DFT results

With PBEsol with the coupling to phonons, we obtain for Ti$_{2}$CH (R$\bar{3}$m) a Sommerfeld coefficient γ of 7.94 mJ/(mol K²).
Calculations on K2Zn3SiAs4 (C222) (temperature: 300, mass of: Zn, mass: 9.0) with Boltzmann equation in r2SCAN, with Zn's mass set to 9 yield a mean lattice thermal conductivity at 300 K by the Boltzmann equation in r2SCAN, with one element's mass changed of 2.01 W/(m K), a lattice thermal conductivity in its best direction at 300 K by the Boltzmann equation in r2SCAN, with one element's mass changed of 2.62 W/(m K), a lattice thermal conductivity in its worst direction at 300 K by the Boltzmann equation in r2SCAN, with one element's mass changed of 0.83 W/(m K), a ratio of the best direction's lattice thermal conductivity to the worst's at 300 K by the Boltzmann equation in r2SCAN, with one element's mass changed of 3.17, a mean lattice thermal conductivity with one isotope of each element at 300 K by the Boltzmann equation in r2SCAN, with one element's mass changed of 2.02 W/(m K) and a mean width of the phonons, as a share of their frequency, at 300 K by the Boltzmann equation in r2SCAN, with one element's mass changed of 3.22 %.